DFT results

* amorphous Hf2Si2O5N2, reaction Si-O + H2O → Si-OH + H-O of one molecule with one Si-O bond, at one 1.64 Å bond picked for a low transition state, with the attacked Si bonded to 3 O and 1 N, and the leaving O to 1 Si and 2 Hf at angles of 90° and 138° to the bond: PBE0-D3(BJ) on r2SCAN+rVV10 geometries (remark: barely checked against measurements; a learned potential made the glass; other bonds change too; probably about 0.2 eV too low, to judge by coupled cluster on molecules; the search is unsure in glasses with a metal; includes the molecule's move from another atom, where it may react more easily; the attacked bond doesn't fully break) barrier height from the molecule's lowest-energy configuration adjacent to the bond 0.77 eV
* near-interface O vacancy in Al2O3/GaN(0001), GaN(000-1)/a-Al2O3, N face, interface 2, 3.8 Å into a-Al2O3, site coordinated by 4 Al: HISS (remark: one site in one model; not converged with the cell's size; a lower structure may be missing; the same calculation in HSE06 missed its lab check) effective correlation energy U (negative for negative-U behavior), charge state +1 -0.32 eV
* reaction Co(Me-amd)* → Co(CH3NC(CH2)NCH3)* + H* on Si-terminated CoSi2(111), Me-amd: N,N'-dimethylacetamidinate: harmonic transition-state theory on r2SCAN+rVV10//rev-vdW-DF2 (remark: the same calculation in rev-vdW-DF2 missed its lab check on barriers) log10 of the forward rate constant in s⁻¹ at 200 °C -2.0, log10 of the forward rate constant in s⁻¹ at 300 °C 0.3, log10 of the forward rate constant in s⁻¹ at 400 °C 2.0, 300 °C reverse rate constant per site at unit coverages, log10(k/s⁻¹) 6.0
* the aqueous cleavage of the Si-N bond of Si(NH2)3-NHSi(CH3)3 (a cluster model of SiCN) by H3PO4, 3 further explicit waters, etchant at 1 mol/L, associative path: r2SCAN-D4/SMD//B3LYP-D4 (remark: this method missed its lab check; probably overstates the barrier, as another protonated group would leave first; ωB97M-V's Si-N barriers are far below those from measured etch rates) Gibbs free energy of activation ΔG‡ at 25 °C for the greatest climb from the reactants or any previously reached minimum 46.2 kJ/mol, common logarithm of the transition-state theory (TST) rate per bond per second in 1 molar etchant at 25 °C 4.7
* α-aluminum oxide, gadolinium-on-aluminum substitution (Gd_{Al}), isotropic average, with 1e20 neutral defects per cm³: PBEsol (partly with r2SCAN force constants) + T-matrix and Boltzmann transport (remark: the same calculation in r2SCAN missed its lab check; may not be converged in the phonon mesh) κ_lat at 300 K with boundary scattering (L = 20 nm) 10.1 W/(m K), κ_lat at 300 K with boundary scattering (L = 100 nm) 14.8 W/(m K), κ_lat at 300 K with boundary scattering (L = 1000 nm) 19.9 W/(m K)
* Cl_Zr substitutional defect in freestanding single-layer β-ZrNCl: r2SCAN+rVV10 (remark: the same atoms are lower as another defect; such values missed their lab check) (-/2-) double acceptor level above the valence band 2.35 eV, (-/2-) double acceptor level below the conduction band -0.16 eV, vacuum-aligned ε(-1/-2) -4.60 eV
* CHCOH adsorbed on the Ru (10-11) facet: detailed balance with unit sticking on r2SCAN+rVV10//rev-vdW-DF2 (remark: the same calculation in rev-vdW-DF2 missed its lab check on binding energies) log₁₀ of the desorption rate coefficient in s⁻¹ at 200 °C -26.8, log₁₀ of the desorption rate coefficient in s⁻¹ at 300 °C -19.0, log₁₀ of the desorption rate coefficient in s⁻¹ at 400 °C -13.6
* O⁻ production by DEA to gas-phase COS with CS as the neutral fragment: ωB97M-V//ωB97X-D3(BJ) (remark: not checked against measurements) 0 K thermochemical limit for the reaction 5.51 eV
* bare, unpassivated (110) RuAl, surface Ru atom (bonded to H, 6 Al and 4 Ru, and to 2 C of the adsorbate; 0.2 Å above the adsorbate-free surface's top heavy atom) beside intact adsorbed acetylacetone (enol), at a coverage of 1.00/nm²: RPBE ΔSCF on r2SCAN+rVV10 geometries (remark: its lab check passed, but had no case like this) ruthenium 3d5/2 core-electron binding energy shift (ΔCEBE) from the same level in the substrate 0.23 eV
* O vacancy close to the Si(001)/SiO2 interface, z = 3.1 Å into a-SiO2 (z = 0 at interface 2), bonding neighbors: 2 Si: HSE (remark: one site in one model; the defect moves or rebonds away from this site) total spin magnetisation in charge state -2 0.00 μB, shortest Si–Si internuclear distance across the vacancy with defect charge q = -2 4.88 Å
* a-InGaZnO4 (low density, 5.53 g/cc), Zn atom (bonded to 4 O; 3.28 Å from the defect) at an O vacancy (charge 0; the missing O was bonded to 3 In and 1 Ga; nearest metals In at 1.7 Å, Ga at 1.8 Å, In at 2.4 Å, In at 2.6 Å and Zn at 3.3 Å): r²SCAN (remark: not checked against measurements; a learned potential made the glass; with the core hole its sign may differ) Zn 1s binding energy shift in the initial-state approximation, relative to the Zn mean in the pristine film -0.07 eV, change in the atom's initial-state Zn 1s binding energy on introducing the defect -0.02 eV
* H-terminated Si(100)-(2×1), one H per dimer atom, etch step (*Si)2(*SiH)SiH + Br2(g) → (*Si)(*SiH)SiHBr + *SiBr (Br2 breaking the Si-Si back bond), cell area 1.18 nm²: ωB97M-V//r2SCAN+rVV10 (remark: not checked against measurements) initial-state adsorption energy E_ads (negative values indicate binding) -0.21 eV, reaction energy with the separated reactants as the zero of energy -1.29 eV, lowest reaction energy found among the sites, separated reactants to product -1.44 eV
* the aqueous conversion of [NbO(O2)(OH)(H2O)3] (distorted pentagonal bipyramidal, singlet, ligand bound by 2 O) to [Nb(O2)(OH)3(H2O)] (trigonal prismatic, singlet, ligand bound by 2 O), balanced by liquid water; ligand, in any protonation state: peroxide: r2SCAN-D4/SMD//B3LYP-D4 with no outer waters (remark: not checked against measurements) Gibbs energy change under standard-state conditions at 25 °C -12.3 kJ/mol
* Nb(CH3)2* → Nb(CH2)(CH3)* + H* on the Si-terminated NbSi2(10-12) surface: rev-vdW-DF2 C–H distance in the transition state, breaking bond 1.63 Å, ν‡ (magnitude of the imaginary frequency, fixed slab) 1051 cm⁻¹, q_ads(TS), net Bader charge -0.99 e, ZPE correction to Ea,fwd -0.16 eV
* orthorhombic zirconium(IV) nitride (No. 62): optB88-vdW//rev-vdW-DF2 (remark: not checked against measurements) Gibbs energy of formation, harmonic approximation, 200 °C, N2 pressure 1 bar, from solid Zr -1.517 eV per atom, Gibbs energy of formation, harmonic approximation, 300 °C, N2 pressure 1 bar, from solid Zr -1.464 eV per atom, Gibbs energy of formation, harmonic approximation, 400 °C, N2 pressure 1 bar, from solid Zr -1.411 eV per atom
* reaction Rh(CH2CHCH2)3(g) + 9 (CH3)2NNH2(g) → Rh(s) + 9 CH3NCH2(g) + 9 HCN(g) + 33/2 H2(g): r2SCAN+rVV10//rev-vdW-DF2 (remark: this method missed its lab check, putting depositions too far uphill) reaction energy from total electronic energies 18.43 eV, free energy change of the reaction at 200 °C, 1 bar of each gas -2.97 eV, free energy change of the reaction at 300 °C, 1 bar of each gas -6.47 eV, free energy change of the reaction at 400 °C, 1 bar of each gas -10.03 eV